Within HSE06 ΔSCF on r2SCAN geometries, a nearest-neighbor Oᵢ–Hf_{Zr} pair in baddeleyite (ZrO₂) (charge +2, atom: Hf with 7 O at 2.03 to 2.27 Å, part of the defect) (remark: such values missed their lab check, which had only other elements; the frozen core may make Hf's shifts 10 to 20% too large) is found to have a Hf 4f BE shift referenced to the hafnium-on-zirconium defect with charge 0 of 0.57 eV.

polar orthorhombic (Pca21) HfO2 with Y on 6.25% of the cation sites and compensating vacancies on 1.56% of the O sites ((111) film at +1% biaxial strain, one quasi-random Hf30Y2O63 cell, uniform polarization reversal with the polar and spacer layers swapping roles) was studied in DFT-PBEsol (remark: not checked against measurements; another path to the same state is lower), where its barrier height for polarization switching equals 84.5 meV per formula unit.

A Ga atom (with a share of the trapped electrons; neighbours O at 1.89, 1.91 and 1.98 Å; nearest metal Ga at 2.52 Å; 1.63 Å from the defect) at an O vacancy (charge 0; the missing O was bonded to 2 Ga and 1 Zn; nearest metals Ga at 1.5 Å, Ga at 1.6 Å, Zn at 2.7 Å, Ga at 3.0 Å and Ga at 3.5 Å) in amorphous In-Ga-Zn oxide (In:Ga:Zn = 1:4:1) was studied in DFT (r2SCAN) (remark: a learned potential made the glass), where its change in s-orbital occupation in the atomic sphere relative to the same atom in the defect-free structure equals 0.11.

rhodium interstitial in amorphous LaAlO₃ (charge 0, mean over cells' lowest sites) was studied in DFT (r2SCAN) (remark: this method missed its lab check; a learned potential made the glass), where its separation of the rhodium atom from its closest neighbor equals 2.11 Å.

Within DFT (r2SCAN), an In atom (bonded to 6 O; to 5 O without the defect; 2.65 Å from the defect) at interstitial H (charge -1; as a hydroxyl; nearest metals In at 2.7 Å, Zn at 2.7 Å, Zn at 2.7 Å, Ga at 2.9 Å and Zn at 3.0 Å) in amorphous 2:1:2 indium-gallium-zinc oxide (remark: not checked against measurements; a learned potential made the glass; metals trap two of the electrons, and in HSE06 such forms are almost never as stable as charge +1; includes a lasting rearrangement of the glass; without the cell's charged background, about 0.2 eV higher per unit of positive charge; with the core hole its sign may differ) is found to have an initial-state chemical shift of the In 1s binding energy from its mean in the defect-free film of -0.22 eV and an initial-state contribution to the In 1s binding energy shift, referenced to the same atom with no defect present of -0.38 eV.

Within PBEsol ΔSCF on r2SCAN geometries, a nearest-neighbor Cuᵢ–Ga_{Si} pair in alpha-quartz SiO₂ in P3₂21 (charge 0, atom: O with 1 Si at 1.61 Å, 1 Ga at 1.87 Å and 1 Cu at 2.01 Å, 1.9 Å from the defect) (remark: such values missed their lab check) is found to have an O 1s binding energy shift with respect to the pristine bulk of -0.64 eV.

Within PBEsol ΔSCF on r2SCAN+rVV10 geometries, a surface F atom (bonded to Hf, and to Al of the adsorbate; 0.4 Å below the adsorbate-free surface's top heavy atom) beside reacted AlHMe2 (split into CH3Al (on F) and CH4 (with no bond to the surface)) on fluorinated m-HfO₂(1̄11) at a coverage of 18.3 F atoms nm⁻² (coverage 0.76 per nm²) (remark: its lab check passed, but had no case like this; the surface is metastable, as it has a lower form; other products may be lower; less sure, as electrons probably drifted into a level that the hole pulls down) is found to have a binding energy Eb of the fluorine 1s level with respect to the vacuum level of the surface without adsorbates (calibrated to one measured line) of 693.12 eV.

an isolated Bi adatom on Ti(0001) was studied in r2SCAN+rVV10 (remark: this method missed its lab check on metal adatoms), where its adatom adsorption energy E_ads (gas-phase atom as zero, negative if bound) equals -4.084 eV.